At the sX-LDA level, Cu substituting for Zn (next to 4 Se) in Hg4Zn2Se3Te3 in P3m1 (1 in 6) (remark: doubtful) shows a net spin magnetization integrated over the cell of 0.000 μB and a largest local spin magnetic moment μ_spin of 0.000 μB.
According to DFT-PBEsol, Ru8Ir in #139 has a formation energy of 0.08 eV atom⁻¹.
At the SCAN+rVV10 level, a thin (001)-oriented layer of HfNiAs2 (thickness ≈ 13 Å, indices referred to the ordered cell, P substituted for the outermost As) shows a vacuum work function of 4.66 eV.
At the rMS-RPBEl level, InAu2Lu2(100) surface in #127 (3.9 Å thick) (remark: doubtful) shows a D(E) averaged from about 0.2 eV below to about 0.2 eV above EF of 0.740 states/eV per atom.